crystal	space group	system	functional	remark	result
zinc-blende SiGe	F-43m, cubic	P–vacancy defect pair (P_Si–V_Si), chemically ordered alloy, defect charge 0, total spin 1/2, approximate point group C1	PBEsol on HSE06 geometries	the ground state is unsure	net unpaired spin on all germanium atoms combined 0.60 electrons; net unpaired spin on all phosphorus atoms combined 0.00 electrons; net unpaired spin on all silicon atoms combined 0.40 electrons
quartz (silicon dioxide)	P3221, trigonal	Ge–O defect pair (Ge_Si–O_i), charge state +1, total spin 1/2, approximate point group C1	DD-PBE0 on HSE06 geometries	-	net unpaired spin on all germanium atoms combined 0.00 electrons; net unpaired spin on all oxygen atoms combined 1.01 electrons; net unpaired spin on all silicon atoms combined 0.00 electrons